reaction Al(Cp)* → Al* + (Cp)* on Al/Ir-terminated IrAl(110)
functional: r²SCAN+rVV10//rev-vdW-DF2
remark: this method puts whole depositions too far uphill
ΔE_r (each adsorbed species calculated separately): 0.56 eV

methyl-terminated amorphous SiO₂ with residual OH (2.8 Si-CH₃ and 1.4 OH per nm²), a model of SiOCH, C6H6 adsorbed, 1.45 nm² supercell, gas pressure 10 Pa
functional: transition-state theory on HSE06-D3(BJ)//r²SCAN+rVV10
remark: not checked against measurements; one patch of a glass that a learned potential made; the slab may have a lower form
common logarithm of the fraction of sites occupied by the intact molecule at equilibrium at 250 °C, disregarding reactions: -5.0

boron at the coincidence-lattice interface of ruthenium (0001) with the titanium-terminated (111) face of TiN, one solute per 1.01 nm² of interface, lattice-matched at 16:13 surface cells with a 13.9° twist, mismatch strain of 0.3% and 0.3% taken up by TiN
functional: r2SCAN
remark: not checked against measurements; an idealized interface, with no sites tried inside the TiN; the conductor would break within itself first
fracture-surface segregation energy of an interstitial solute relative to bulk Ru, solute on the Ru side (negative if bound): -1.23 eV

clean IrO₂(110), etch step CH3F(g) → CH3 (on 1 O) + F (on 1 Ir) (CH3F breaking its C-F bond), A = 1.20 nm² per surface cell
functional: rev-vdW-DF2//r²SCAN+rVV10
remark: not checked against measurements
binding energy of the reactant on the surface before reaction (negative if bound): -0.89 eV
energy of reaction, separated reactants to product: -2.17 eV

amorphous Al2O3 with 7.2 OH per nm², O atom (bonded to C and Ti, and to Al of the surface) of intact adsorbed Ti(OMe)4, coverage 0.90 per nm²
functional: PBEsol ΔSCF on r²SCAN+rVV10 geometries
remark: not checked against measurements; one small patch, and a learned potential made the glass; the surface is metastable, as it has a lower form
core-level O 1s binding-energy shift (relative to O bonded to C and Ti in gaseous Ti(OMe)4): 0.63 eV

gas-phase ion-pair formation e⁻ + TiCpF → TiCp⁺ + F⁻ + e⁻
functional: CCSD(T)//ωB97X-D3(BJ)
remark: not checked against measurements
thermochemical threshold at 0 K: 9.03 eV

gaseous GeMe(OH)2, name: dihydroxo(methyl)germanium
functional: ωB97X-D3(BJ)
Ge–C distance: 1.964 Å
center-to-ligand d_min(Ge–O): 1.781 Å
longest center-to-ligand Ge–O distance: 1.798 Å
smallest C–Ge–O bond angle: 104 degrees
θ_max(C–Ge–O): 111 degrees
O-Ge-O bond angle: 103 degrees

otherwise clean Si(001)-2×1, with its top layer of Ge, reaction SiCl2* → SiCl* + Cl* (decomposition of an adsorbed fragment; the group's Cl moves to a surface Ge atom that is two bonds from its site) bridging the two atoms of one dimer (Ge and Ge), 2.36 nm² cell
functional: r²SCAN+rVV10
ZPVE correction to the activation barrier: -0.02 eV
difference in zero-point energy between products and reactants (products minus reactants): -0.01 eV

amorphous Ga-Zn-O with Ga:Zn = 1:1, O atom (bonded to 1 Ga and 3 Zn at 1.82 to 2.05 Å), defect-free quenched configuration #1
functional: HSE06 on r²SCAN geometries
remark: such values missed their lab check; a learned potential made the glass
NQCC C_Q for ¹⁷O: -2.74 MHz

clean Mo(110) surface, inhibitor layer of aniline (bound by aniline → C6H6N* + ½ H2), 1.54 nm² periodic slab, molecular surface concentration 0.7 nm⁻²
functional: r²SCAN+rVV10
vdW surface coverage fraction: 0.25
diameter of the largest pinhole in the layer: 8.3 Å
average height of each molecule's highest atom above the surface: 2.9 Å

L12 scandium trialuminide (No. 221), substitutional niobium on the aluminum site (Nb_Al)
functional: RPBE
remark: not checked against measurements
trace of the relaxation volume tensor: 7.6 Å3
lowest (most negative or least positive) strain derivative of the formation energy among defect orientations, (001) biaxial tension: -84 meV/%
(dE_f/dε_∥)_max over orientations, (001) biaxial strain, tension positive: -16 meV/%
rate of change of the formation energy with uniaxial-stress tensile strain along [100], lowest value over orientations: -63 meV/%
highest slope of formation energy vs. tensile strain among defect orientations, uniaxial stress along [100]: -7 meV/%

H₂O₂ + Si(OH)₂(SiH₃)₂ reaction yielding H₂O + Si(OH)₂(SiH₃)(OSiH₃) in water, pure water as a continuum only, non-dissociated solutes at 1 mol/L
functional: ωB97M-V/SMD//B3LYP-D4
remark: checked against only a few measurements
free-energy change ΔG from reactants to products at 25 °C: -546.1 kJ mol⁻¹
E_el(products) − E_el(reactants): -561.4 kJ mol⁻¹

gas-phase reaction Mg(iPr-amd)2 + NH3 → Mg(NH2)(iPr-amd) + HiPr-amd, iPr-amd: N,N'-diisopropylacetamidinato
functional: PBE0-D3(BJ)
imaginary frequency of the transition state (absolute value): 924 1/cm
breaking N-H bond length in the transition state: 1.340 Å
breaking Mg-N bond length in the transition state: 3.113 Å
transition-state N-H bond length (bond being formed): 1.243 Å
transition-state Mg-N bond length (bond being formed): 2.037 Å

amorphous In-Zn-O with In:Zn = 1:1, O atom (neighbours In at 2.02 Å (which has 4 O), In at 2.04 Å (5 O), In at 2.27 Å (6 O)), defect-free quenched configuration #2
functional: HSE06 ΔSCF on r²SCAN geometries
remark: not checked against measurements; a learned potential made the glass
E_B(O 1s) − ⟨E_B(O 1s, defect-free film)⟩: 0.17 eV

monoclinic HfO2 (P21/c), Sc on Hf's site next to interstitial H, net spin 1 μB at charge +1 and 0 μB at charge 0
functional: HISS
remark: from an extrapolated curve; such values missed their lab check
relaxation energy in charge state +1, from the equilibrium geometry of charge state 0: 1.34 eV
Huang–Rhys factor S for relaxation in charge state +1 from the geometry of charge state 0: 43

an O vacancy near the interface of amorphous HfO2 on amorphous In2O3, 6.5 Å into the amorphous In2O3 from interface 1, total charge +2, reaction: H in the O vacancy + H on a nearby anion → the vacancy + H2
functional: r2SCAN
remark: one path at one site in one model; the reactants have a lower arrangement; the products have a lower arrangement; only H's modes are counted; not checked against measurements
zero-point energy contribution to the forward reaction barrier for hydrogen (¹H): -0.106 eV
zero-point energy contribution to the forward reaction barrier for deuterium: -0.075 eV
ΔE_ZPE,rev (H): -0.018 eV
ZPE(transition state) − ZPE(final state) for deuterium: -0.013 eV
zero-point vibrational energy (ZPVE) correction to the energy of reaction, with H: -0.087 eV
ZPE correction to the reaction energy (D): -0.062 eV